Calculated properties

orthorhombic intermetallic Mg8RuPd2 (space group Immm, No. 71)
functional: r2SCAN meta-GGA
Ru 4d partial density of states at the Fermi level per eV per Ru atom: 0.92
Pd 4d partial density of states at the Fermi level per eV per Pd atom: 0.11

orthorhombic intermetallic YPtAl2 (space group Cmcm, No. 63)
functional: r2SCAN meta-GGA
reflectivity at 450 nm: 51 %
reflectivity at 550 nm: 55 %
reflectivity at 633 nm: 58 %
reflectivity at 650 nm: 58 %

Y5O4F7 (space group Aea2)
functional: r2SCAN meta-GGA
hole effective mass along c: 0.75 m0
a-axis hole effective mass: 16 m0

orthorhombic rubidium cerium silver selenide RbCe2AgSe4 (space group Cmcm, No. 63)
functional: r²SCAN+rVV10
electric field gradient V_zz at Rb: 1.00 ×10²¹ V/m²
EFG asymmetry (Rb): 0.11
Rb quadrupolar coupling constant C_Q (absolute value): 3.23 MHz
highest zero-field quadrupole resonance frequency of the Rb nuclei: 1.62 MHz
electric field gradient V_zz at Ag: -3.52 ×10²¹ V/m²
EFG asymmetry (Ag): 0.72

monoclinic rubidium silver indium bromide Rb2AgInBr6 (space group P2_1/c, No. 14)
functional: r²SCAN+rVV10
splitting of the top two valence bands: 0.00 eV

tetragonal Br2TeTl4 (space group I-42d, No. 122)
functional: r²SCAN+rVV10
energy above hull (E_hull): 27 meV atom⁻¹
cohesive energy of the solid: 2.80 eV atom⁻¹
D_calc: 7.77 g/cc
heat of formation with spin-orbit effects included: -0.593 eV atom⁻¹

Dy6SeO12 (space group R-3)
functional: HSE06 hybrid DFT
remark: 4f levels left out
calculated energy gap: 3.75 eV

monoclinic barium iron titanium oxide Ba2Fe2Ti4O13 (space group C2/m, No. 12)
functional: r²SCAN+U
max. atomic-sphere spin moment m_s: 3.89 μB

triclinic C10H16O4S2 (space group P-1, No. 2)
functional: r²SCAN+rVV10 shifted to the HSE06 gap
n(0): 1.69
clamped-ion dielectric permittivity ε(∞): 2.86
n at 589 nm: 1.71
long-wavelength birefringence: 0.101
birefringence Δn at 589 nm: 0.106
Abbe coefficient: 46

monoclinic ordered Rb0.4Na0.6I (space group C2/m, No. 12)
functional: r²SCAN+rVV10
Rb 4p orbital occupancy per atom: 6.0
centroid of the occupied Rb 4p PDOS (E_VBM = 0): -9.71 eV
I 5p orbital occupancy per atom: 5.7
centroid of the occupied I 5p PDOS (E_VBM = 0): -0.89 eV

hexagonal intermetallic NiZn2Ga (space group P6_3/mmc, No. 194)
functional: r2SCAN meta-GGA
dip position in the reflection spectrum: 660 nm
R at the reflectance dip: 51 %

Ti2Pd2InAl (space group P-6m2)
functional: r2SCAN meta-GGA
Ti 3d orbital occupancy per atom: 2.8
centroid of the occupied Ti 3d PDOS (E_F = 0): -1.72 eV
Pd 4d orbital occupancy per atom: 9.2
centroid of the occupied Pd 4d PDOS (E_F = 0): -3.82 eV
In 5s orbital occupancy per atom: 1.2
centroid of the occupied In 5s PDOS (E_F = 0): -6.47 eV

CaCu3Ge (space group Cmcm)
functional: r2SCAN meta-GGA
ħω_p: 4.09 eV
Fermi velocity v_F (rms): 4.95 ×10⁵ m/s
resistivity–mean free path product (ρλ): 15.6 ×10⁻¹⁶ Ω m²
ω_p,min: 3.83 eV
ħω_p (max): 4.27 eV
best-axis ρλ: 14.4 ×10⁻¹⁶ Ω m²

monoclinic cesium iridium oxide Cs4IrO4 (space group C2/m, No. 12)
functional: r2SCAN meta-GGA
46 component of the elastic stiffness tensor in Voigt notation: -0.8 GPa

ZrTi2As (space group Cmcm)
functional: r2SCAN meta-GGA
unscreened intraband plasma energy: 2.75 eV
smallest principal Drude plasma energy ħω_p: 2.05 eV
ħω of the lowest plasmon: 18.52 eV
solar absorptance α_s (opaque): 46 %
daylight transmission at 10 nm thickness: 26 %
width of the hyperbolic region: 0.00 eV

Ti2CoRh (space group P4/mmm)
functional: r2SCAN meta-GGA
ρλ product along the least favorable axis: 11.6 ×10⁻¹⁶ Ω m²
degree of spin polarization of the current: 32 %

tetragonal lanthanum actinium chromium oxide LaAcCr2O8 (space group I-4m2, No. 119)
functional: r²SCAN+U shifted to the HSE06 gap
RI at 589 nm (polarization ⊥ c): 2.03
index of refraction along c at a wavelength of 589 nm: 2.16

monoclinic rubidium bismuth neptunium sulfide Rb2BiNpS4 (space group P2/m, No. 10)
functional: r²SCAN+rVV10 shifted to the HSE06 gap
n(589 nm, E ⊥ ab): 2.44
n_a(589 nm): 2.64
refractive index for 589 nm light polarised parallel to the b-axis: 2.84

Ruddlesden–Popper LaNaO4Ti
functional: r2SCAN meta-GGA
modulus of elasticity in shear: 55.2 GPa
tensile modulus: 144 GPa
lateral contraction ratio ν: 0.30
D_calc: 4.91 g/cc
bulk modulus (K): 122 GPa
universal elastic anisotropy index: 0.46

orthorhombic intermetallic Pd5Sn (space group Cmmm, No. 65)
functional: r2SCAN meta-GGA
ΔH_f: -0.35 eV atom⁻¹

hexagonal intermetallic HfTi3Al3 (space group P6_3/m, No. 176)
functional: r2SCAN meta-GGA
imaginary part of the interband dielectric function at 0.5 eV: 58
imaginary part of the interband dielectric function at 0.75 eV: 49
imaginary part of the interband dielectric function at 1 eV: 36
imaginary part of the interband dielectric function at 1.25 eV: 34
imaginary part of the interband dielectric function at 1.5 eV: 29
imaginary part of the interband dielectric function at 2 eV: 23

Zr6AgIn (space group Pm-3)
functional: r2SCAN meta-GGA
In 5p orbital occupancy per atom: 2.5
centroid of the occupied In 5p PDOS (E_F = 0): -2.20 eV

monoclinic O8Sr2Te3 (space group C2/c, No. 15)
functional: r2SCAN meta-GGA
modulus of elasticity in shear: 9.4 GPa
tensile modulus: 24.2 GPa
lateral contraction ratio ν: 0.29
D_calc: 4.04 g/cc
bulk modulus (K): 19.0 GPa
universal elastic anisotropy index: 2.8

Sc6Ir5Au (space group Cmmm)
functional: r2SCAN meta-GGA
minimum scandium–iridium bond distance d_min: 2.78 Å
minimum scandium–gold bond distance d_min: 2.83 Å